DFT results

Task: estimate the r2SCAN+U result for NaHoNiWO6 (P21).
Answer: electrons per atom (filled shells, Ho 5d) 1.2, band centre from the valence band top (filled shells, Ho 5d) -3.07 eV, electrons per atom (filled shells, Ni 3d) 8.2, band centre from the valence band top (filled shells, Ni 3d) -2.41 eV, electrons per atom (filled shells, W 5d) 3.0 and band centre from the valence band top (filled shells, W 5d) -4.50 eV

Task: estimate the r²SCAN result for monoclinic LaGaSn (Cc, monoclinic).
Answer: electrons per atom (filled shells, La 5d) 2.2, band centre from the Fermi level (filled shells, La 5d) -2.34 eV, electrons per atom (filled shells, La 4f) 0.1, band centre from the Fermi level (filled shells, La 4f) -1.65 eV, electrons per atom (filled shells, Ga 4s) 1.1 and band centre from the Fermi level (filled shells, Ga 4s) -6.92 eV

Task: estimate the r2SCAN+rVV10 result for Rb2MgCl4 (I4/mmm).
Answer: electrons per atom (filled shells, Rb 4p) 6.0, band centre from the valence band top (filled shells, Rb 4p) -8.42 eV, electrons per atom (filled shells, Cl 3p) 5.8 and band centre from the valence band top (filled shells, Cl 3p) -1.07 eV

Task: estimate the r2SCAN+rVV10 result for C11H14ClNO2 (P21).
Answer: electrons per atom (filled shells, N 2p) 3.6, band centre from the valence band top (filled shells, N 2p) -4.71 eV, electrons per atom (filled shells, Cl 3p) 5.1 and band centre from the valence band top (filled shells, Cl 3p) -2.93 eV

Q: What does r²SCAN give for cubic Ti6NbIn (Pm-3, cubic)?
A: The electrons per atom (filled shells, Ti 3d) is 2.9, the band centre from the Fermi level (filled shells, Ti 3d) is -1.15 eV, the electrons per atom (filled shells, Nb 4d) is 4.5, the band centre from the Fermi level (filled shells, Nb 4d) is -1.45 eV, the electrons per atom (filled shells, In 5s) is 1.2 and the band centre from the Fermi level (filled shells, In 5s) is -6.38 eV.

Task: estimate the r2SCAN+rVV10 result for orthorhombic BaCmAgPo3 (Cmcm, orthorhombic).
Answer: electrons per atom (filled shells, Ag 4d) 9.8, band centre from the valence band top (filled shells, Ag 4d) -4.38 eV, electrons per atom (filled shells, Po 6p) 4.8 and band centre from the valence band top (filled shells, Po 6p) -2.18 eV

Q: What does r²SCAN give for orthorhombic Mn4Pd5In (Pmmm, orthorhombic)?
A: The electrons per atom (filled shells, Mn 3d) is 5.4, the band centre from the Fermi level (filled shells, Mn 3d) is -3.76 eV, the electrons per atom (filled shells, Pd 4d) is 9.4, the band centre from the Fermi level (filled shells, Pd 4d) is -3.64 eV, the electrons per atom (filled shells, In 5s) is 1.1 and the band centre from the Fermi level (filled shells, In 5s) is -6.71 eV.

Task: estimate the r²SCAN result for orthorhombic Y2PdPtIn4 (Amm2, orthorhombic).
Answer: electrons per atom (filled shells, In 5s) 1.1, band centre from the Fermi level (filled shells, In 5s) -6.11 eV, electrons per atom (filled shells, In 5p) 2.2 and band centre from the Fermi level (filled shells, In 5p) -2.92 eV

Task: estimate the r²SCAN result for trigonal Rb3NaMo2O8 (P-3m1, trigonal).
Answer: electrons per atom (filled shells, Rb 4p) 6.0, band centre from the valence band top (filled shells, Rb 4p) -8.21 eV, electrons per atom (filled shells, Mo 4d) 3.5, band centre from the valence band top (filled shells, Mo 4d) -2.97 eV, electrons per atom (filled shells, O 2p) 4.9 and band centre from the valence band top (filled shells, O 2p) -1.28 eV

Q: What does r²SCAN give for hexagonal La3AgGa3Ge2 (P-62m, hexagonal)?
A: The electrons per atom (filled shells, Ge 4p) is 2.7 and the band centre from the Fermi level (filled shells, Ge 4p) is -2.27 eV.

Task: estimate the r2SCAN+rVV10 result for tetragonal KLu(C2O4)2·4H2O (I41/a, tetragonal).
Answer: electrons per atom (filled shells, K 3p) 6.0, band centre from the valence band top (filled shells, K 3p) -10.14 eV, electrons per atom (filled shells, Lu 5d) 1.2, band centre from the valence band top (filled shells, Lu 5d) -4.04 eV, electrons per atom (filled shells, Lu 4f) 14 and band centre from the valence band top (filled shells, Lu 4f) -1.63 eV

Q: What does r2SCAN+rVV10 give for monoclinic BaAgInSe3 (P21/m, monoclinic)?
A: The electrons per atom (filled shells, In 5p) is 1.6, the electrons per atom (filled shells, Se 4p) is 4.9 and the band centre from the valence band top (filled shells, Se 4p) is -2.34 eV.

Task: estimate the r²SCAN result for rhombohedral Sc8As3P3S (R-3m, rhombohedral).
Answer: electrons per atom (filled shells, P 3p) 4.1, band centre from the Fermi level (filled shells, P 3p) -3.21 eV, electrons per atom (filled shells, S 3p) 4.8 and band centre from the Fermi level (filled shells, S 3p) -5.14 eV

Q: What does r2SCAN+rVV10 give for orthorhombic CsInO (Cmce, orthorhombic)?
A: The electrons per atom (filled shells, Cs 5p) is 5.9, the band centre from the Fermi level (filled shells, Cs 5p) is -10.01 eV, the electrons per atom (filled shells, In 5s) is 1.1, the band centre from the Fermi level (filled shells, In 5s) is -5.31 eV, the electrons per atom (filled shells, In 5p) is 1.4 and the band centre from the Fermi level (filled shells, In 5p) is -3.33 eV.

Task: estimate the r²SCAN result for Hf3Zr3CoAl2 (P-62m).
Answer: electrons per atom (filled shells, Hf 5d) 3.0, band centre from the Fermi level (filled shells, Hf 5d) -1.66 eV, electrons per atom (filled shells, Zr 4d) 3.1, band centre from the Fermi level (filled shells, Zr 4d) -1.39 eV, electrons per atom (filled shells, Co 3d) 7.9 and band centre from the Fermi level (filled shells, Co 3d) -2.05 eV

Q: What does r²SCAN give for NdPt4In (F-43m)?
A: The electrons per atom (filled shells, Nd 5d) is 2.3, the band centre from the Fermi level (filled shells, Nd 5d) is -3.56 eV, the electrons per atom (filled shells, Pt 5d) is 9.0, the band centre from the Fermi level (filled shells, Pt 5d) is -3.46 eV, the electrons per atom (filled shells, In 5s) is 1.3 and the band centre from the Fermi level (filled shells, In 5s) is -5.52 eV.

Q: What does r2SCAN+rVV10 give for triclinic C19H12F4I2O2S (P-1, triclinic)?
A: The electrons per atom (filled shells, S 3p) is 2.7, the band centre from the valence band top (filled shells, S 3p) is -5.01 eV, the electrons per atom (filled shells, I 5p) is 4.8, the band centre from the valence band top (filled shells, I 5p) is -2.08 eV, the electrons per atom (filled shells, F 2p) is 5.2 and the band centre from the valence band top (filled shells, F 2p) is -6.76 eV.

Task: estimate the r²SCAN result for tetragonal Ni6SiAs (P4/mmm, tetragonal).
Answer: electrons per atom (filled shells, Ni 3d) 8.9, band centre from the Fermi level (filled shells, Ni 3d) -2.28 eV, electrons per atom (filled shells, Si 3p) 3.0, band centre from the Fermi level (filled shells, Si 3p) -5.33 eV, electrons per atom (filled shells, As 4s) 1.7 and band centre from the Fermi level (filled shells, As 4s) -12.88 eV

Q: What does r²SCAN give for tetragonal CaAgAs (P4/nmm, tetragonal)?
A: The electrons per atom (filled shells, Ag 4d) is 9.9, the band centre from the valence band top (filled shells, Ag 4d) is -5.16 eV, the electrons per atom (filled shells, As 4s) is 1.8, the band centre from the valence band top (filled shells, As 4s) is -11.10 eV, the electrons per atom (filled shells, As 4p) is 4.7 and the band centre from the valence band top (filled shells, As 4p) is -2.70 eV.

Q: What does r²SCAN give for tetragonal FeNi2Cu (I4/mmm, tetragonal)?
A: The electrons per atom (filled shells, Fe 3d) is 6.6, the band centre from the Fermi level (filled shells, Fe 3d) is -3.45 eV, the electrons per atom (filled shells, Ni 3d) is 8.9, the band centre from the Fermi level (filled shells, Ni 3d) is -2.12 eV, the electrons per atom (filled shells, Cu 3d) is 9.7 and the band centre from the Fermi level (filled shells, Cu 3d) is -3.19 eV.

Task: estimate the r²SCAN result for hexagonal CaZn2Al3 (P6/mmm, hexagonal).
Answer: electrons per atom (filled shells, Zn 3d) 9.9, band centre from the Fermi level (filled shells, Zn 3d) -8.11 eV, electrons per atom (filled shells, Al 3p) 2.9 and band centre from the Fermi level (filled shells, Al 3p) -3.68 eV

Task: estimate the r2SCAN+rVV10 result for ZnNiMnTe3 (P21/m).
Answer: electrons per atom (filled shells, Zn 3d) 10, band centre from the Fermi level (filled shells, Zn 3d) -7.46 eV, electrons per atom (filled shells, Ni 3d) 8.9, band centre from the Fermi level (filled shells, Ni 3d) -2.12 eV, electrons per atom (filled shells, Mn 3d) 5.5 and band centre from the Fermi level (filled shells, Mn 3d) -3.28 eV

Q: What does r²SCAN give for Ca2MnPd7P3 (I-4m2)?
A: The electrons per atom (filled shells, Mn 3d) is 5.4, the band centre from the Fermi level (filled shells, Mn 3d) is -3.12 eV, the electrons per atom (filled shells, Pd 4d) is 9.3, the band centre from the Fermi level (filled shells, Pd 4d) is -3.32 eV, the electrons per atom (filled shells, P 3p) is 3.9 and the band centre from the Fermi level (filled shells, P 3p) is -4.02 eV.

Q: What does r2SCAN+U+rVV10 give for orthorhombic Rb3Ti2Cl9 (Cmc21, orthorhombic)?
A: The electrons per atom (filled shells, Rb 4p) is 6.0, the band centre from the valence band top (filled shells, Rb 4p) is -10.39 eV, the electrons per atom (filled shells, Ti 3d) is 2.4, the electrons per atom (filled shells, Cl 3p) is 5.5 and the band centre from the valence band top (filled shells, Cl 3p) is -3.28 eV.